First-principles data

* NiCl2 (10-14) surface, ligand transfer Cl* + SiI(CH3)3 → I* + SiCl(CH3)3, which hands I to a top Ni atom (originally bonded to 5 Cl), 1.44 nm² supercell: r2SCAN+rVV10 (remark: not checked against measurements; includes a rearrangement after desorption) E_des(product) -0.12 eV
* Sb substituting for Si at the coincidence interface of Si-terminated CoSi2(111) with two sheets of graphene, most open Si lattice site, one substitutional solute per 1.10 nm² of interface, 3:7 surface-cell coincidence, 10.9° rotation between lattices, graphene strain 0.1% / 0.1%: r2SCAN+rVV10 (remark: not checked against measurements; an idealized interface, with no sites tried inside the graphene) solute segregation energy, referenced to a substitutional site in bulk CoSi2 (negative values favour segregation) -2.12 eV
* Si vacancy near the interface between SiO2 and relaxed Si0.25Ge0.75(001), 1.0 Å into the Si0.25Ge0.75 from interface 1, at a site bonded to 1 Ge + 1 O + 2 Si: HSE06 (remark: one site in one model) net magnetic moment (spin only) in charge state -2 0.00 μB, shortest distance between neighboring atoms across the vacancy, O-Si, charge state -2 1.66 Å
* Si(111), with one Cl on each top Si atom, Cl atom (bonded to Si of the surface) of reacted ClF3 (split into Cl (on Si), 2 × F (on Si) and Cl2FSi (with Cl2Si from the slab, with no bond to the surface)), coverage 0.87 per nm²: r2SCAN ΔSCF on r2SCAN+rVV10 geometries (remark: not checked against measurements; other products may be lower) Cl 2p3/2 binding energy shift relative to Cl bonded to 3 F in gas-phase ClF3 -8.36 eV, initial-state term of ΔEB(Cl 2p3/2) relative to Cl attached to 3 F in ClF3 gas -5.15 eV, core-hole screening part of the Cl 2p3/2 CLS relative to Cl coordinated to 3 F in an isolated ClF3 molecule -3.21 eV
* cubic cerium(IV) oxide, Ni_Ce: r2SCAN with HSE06 band edges (remark: less sure for a partly filled d or f shell; r2SCAN misplaces the host's 4f levels; an unsure finite-size correction; the host's gap may be too narrow; this method missed its lab check) (+6/+5) level relative to the valence band maximum 0.42 eV, (+6/+5) level's depth below the conduction band minimum 3.21 eV
* ruthenium monosilicide (space group #221), Li diffusion via vacancies, substitutional on the Si site, paired with V_Si: PBEsol on r2SCAN geometries (remark: the same calculation in r2SCAN missed its lab check; may not be converged with the cell's size) activation energy of diffusion at a fixed vacancy concentration 2.65 eV
* a-In–Ga–Zn–O with cation ratio In:Ga:Zn = 2:3:1, Zn atom (bonded to 5 O; to 4 O without the defect; 3.67 Å from the defect) at interstitial H (charge -1; as H on metal; nearest metals In at 1.8 Å, Ga at 1.9 Å, In at 2.5 Å, Zn at 2.6 Å and In at 3.2 Å): LAK on r2SCAN geometries (remark: such values missed their lab check; a learned potential made the glass; usually not the lowest form at this charge) ⁶⁷Zn quadrupole coupling constant (C_Q) 19.8 MHz
* subsurface O interstitial at the Sc-terminated ScSi(010) surface, axes c < a < b, the most weakly bound atom of an adsorbed layer of 10.3 O atoms/nm² (6 per cell), with the others left on the surface, most stable site up to 2.15 Å deep: BEEF-vdW on rescaled rev-vdW-DF2 geometries (remark: the same calculation in rev-vdW-DF2 missed its lab check on pure metals; a whole plane shifted sideways, so it may depend on the slab's size; metastable, as a structure with another adatom moved lies lower; reference state: metastable, as a structure with a displaced host atom lies lower) energy relative to the adsorbed state O* 0.68 eV
* clean MgO(100), ordered monolayer of the alcohol C8H18O (R-OH → RO* + H*, R = octyl, H* on a surface anion), coverage 3.79 molecules nm⁻², 1 per surface cell: optB88-vdW on rev-vdW-DF2 geometries (remark: this kind of calculation missed its lab check; such changes were mostly too negative; protons moved, so the layer isn't quite the equation's product) Φ_coated − Φ_uncoated (step in E_vac at zero band bending) -0.50 eV
* loss of H⁺ from [Zn(C2H7O7P2)(H2O)4]⁺ to give [Zn(C2H6O7P2)(H2O)4] in water, ligand, in any protonation state: 1-hydroxyethane-1,1-diphosphonate: PBE0-D3(BJ)/SMD//B3LYP-D4 with 12 explicit outer waters (remark: the same calculation in ωB97M-V/SMD missed its lab check; the method's mean absolute error on like measurements is 2.2 log units) pKa (25 °C) 0.4
* Ge(100)-(2×1), with one Cl on each dimer atom, after adsorbing 18.8 O per nm², removal of one surface atom as GeCl(g), 1.28 nm² cell: rev-vdW-DF2//r2SCAN+rVV10 (remark: not checked against measurements; a rebuilt layer, which a real surface needn't reach; an upper bound) E_removal (easiest site found, any ligands from the surface) 3.06 eV
* α-cristobalite SiO2(101) with 4.9 single silanols per nm², C atom (in C9H17N2O3Ti; bonded to H, O and 2 C; one of 2 alike) of the adsorbed product of the step O-Ti(C5H5)(NMe2)2* + O3 → O-Ti(NMe2)2(C5H5O3)* (earlier: TiCp(NMe2)3 binds at O-H and loses NMe2 as HNMe2), coverage 0.61 per nm²: r2SCAN on r2SCAN+rVV10 geometries (remark: the product may have lower forms) Bader atomic charge q(C) in the electronic ground state 0.41 e, q_Bader(C) with the core hole (hole charge included) -0.57 e, adsorbate's uptake of Bader electrons in response to core ionisation (overstates the charge transfer) 0.08, range of initial-state C 1s core-level shifts among like atoms (max − min) 0.21 eV
* Al3Sc (space group Pm-3m), L12 structure, under a constant hydrostatic tension of 2 GPa, in tension along [111], other stresses relaxed, stress and strain counted from the hydrostatic state: r2SCAN enthalpy change ΔH at a tensile strain of 15% 143.8 meV atom⁻¹, enthalpy change ΔH at a tensile strain of 17.5% 181.1 meV atom⁻¹, enthalpy change ΔH at a tensile strain of 20% 218.5 meV atom⁻¹, enthalpy change ΔH at a tensile strain of 22.5% 255.5 meV atom⁻¹
* SiI2N(CH3)2* → N(CH3)2* + SiI2* on Si/Ti-terminated Ti5Si3(0001): harmonic transition-state theory on optB88-vdW//rev-vdW-DF2 (remark: the same calculation in rev-vdW-DF2 missed its lab check on barriers; the program warned about an electronic state) log10 kf(200 °C) in s⁻¹ 1.2, log10 kf(300 °C) in s⁻¹ 3.5, log10 kf(400 °C) in s⁻¹ 5.0, log10(k_rev/s⁻¹) at 300 °C, per site at unit coverages 1.4
* SiBrCH3* → CH3* + SiBr* on the Si-terminated HfSi(210) surface (b < c < a): harmonic transition-state theory on optB88-vdW//rev-vdW-DF2 (remark: the same calculation in rev-vdW-DF2 missed its lab check on barriers) log10 kf(200 °C) in s⁻¹ -1.1, log10 kf(300 °C) in s⁻¹ 1.3, log10 kf(400 °C) in s⁻¹ 3.0, log10(k_rev/s⁻¹) at 300 °C, per site at unit coverages 8.5
* 6-layer WSe2 slab with layer registry AbA BcB CaC AbA CaC BcB, anions in capitals, stacking listed bottom to top, anions in uppercase: optB86b-vdW (remark: not checked against measurements; sensitive to the choice of valence shells) interlayer binding energy per interface 24.85 meV/Å^2